Compound & Space group & Method & Density [g/cm³] & Decomposition energy (negative if stable) [meV per atom] & E$_{coh}$ per atom [eV atom⁻¹] & DOS at E$_{F}$ [per eV per atom] \\
\hline
Ta2PtSn3 & I4/mmm & r²SCAN & 12.34 & 206 & 5.31 & 0.58 \\
NaTiHg & P-1 & r²SCAN & 6.63 & 65 & 2.20 & 0.58 \\